First-principles data

PBE gives FeGe2 (space group Fmmm, no. 69) (+1.5% shear deformation between [100] and [001]) a magnetization M of 0.0 Bohr magnetons per atom.
PBE predicts that MgNiSe2 (space group Cm) has a heat of formation of -0.6 eV/atom.
PBE gives Ti3SrBa2O9 (space group Amm2, no. 38) (-1.5% strain applied along the [100] axis) an energy relative to the unstrained structure of 1.730 meV per atom and a uniaxial stress σ (positive in tension) of -2.778 GPa.
r2SCAN predicts that a sheet of WNbS3Se (+1.5% uniaxial strain in its plane, at right angles to a shortest lattice vector) has a D(E) averaged from about 0.2 eV below to about 0.2 eV above EF of 0.467 states/eV per atom.
PBEsol gives Sn2AgNi5 (space group Amm2, no. 38) (at a pressure of 5 GPa) a mean atomic volume of 13 Å³ per atom.
PBE+D3(BJ) gives TaFeS4 (space group P-6m2, no. 187) ((0001)-plane biaxial strain: +3%, cell clamped out of plane) a magnetization M of 0.3 Bohr magnetons per atom.
PBEsol gives RuIrGe (space group P63/mmc) a D(E) averaged from about 0.2 eV below to about 0.2 eV above EF of 0.668 states/eV per atom.
HSE06 gives In8Te3Se3S2 (space group P3m1) a calculated energy gap of 0.7 eV.
PBEsol gives Sn3Ag2Au3Pd4 (space group P-3m1, no. 164) (biaxial ε∥ = -1.2%, (11-20) plane) a mean atomic volume of 17 Å³ per atom.
HSE06@PBE predicts that Al2GeSiO7 (space group Cm, no. 8) has a calculated energy gap of 5.3 eV.
GFN1-xTB (tight binding) gives AlGaInP3 (space group Imm2, no. 44) a B0 of 72 GPa.
PBE+D3(BJ) gives Nb2SSe3 (space group P-6m2) (+1% biaxial strain in the (0001) plane) a perpendicular strain ε⊥ along the (0001) normal of -0.476 %.
SevenNet-l3i5 (machine-learned potential) gives TaPb2RuO6 (space group Fm-3m, no. 225) (remark: without LO-TO splitting) a highest-frequency Γ mode without LO–TO splitting of 824 cm⁻¹.
HSE06@PBE gives a sheet of ordered Mg0.5Cd0.5Cl2 a calculated energy gap of 5.8 eV.
PBE+D3(BJ) gives ordered ZnS0.625Se0.375 (space group P3m1, no. 156) a hole effective mass (harmonic mean over directions) of 0.369 mₑ.
PET-OMat-S (machine-learned potential) predicts that tetragonal PbTiO3 (space group P4mm) (-1% biaxial strain in the (001) plane) has an energy relative to the unstrained structure of 1.464 meV per atom and an average in-plane stress (tensile positive) of -1.674 GPa.
PBE predicts that V7Cr3Si6 (space group P-62m) has a heat of formation of -0.4 eV/atom.
HSE06@PBE gives Ca4PSbO (space group I4mm) (+1.6% biaxial strain in the (001) plane) a calculated lowest direct band-gap energy E_dir of 2.241 eV.
GFN1-xTB (tight binding) gives W2SSe3 (space group P-3m1) (at 1.5 GPa) a calculated energy gap of 0.7 eV.
PBE gives α-V2Zn3O8 (biaxial ε∥ = +0.8%, (100) plane) a mean atomic volume of 12 Å³ per atom.
vdW-DF-C09 gives Al2Ga4P5Sb (space group Cm, no. 8) (remark: doubtful) a CBM effective mass of 0.36 mₑ.
SevenNet-l3i5 (machine-learned potential) gives Cd2VGe (space group P4/mmm, no. 123) a B0 of 67 GPa.
PBE+D3(BJ) predicts that ordered InSe0.5S0.5 (space group P-3m1, no. 164) (biaxial ε∥ = +1%, (0001) plane) has a CBM effective mass of 0.09 mₑ.
optB88-vdW gives magnesite (MgCO3) (biaxial ε∥ = +2%, (0001) plane) a calculated lowest direct band-gap energy E_dir of 5.439 eV.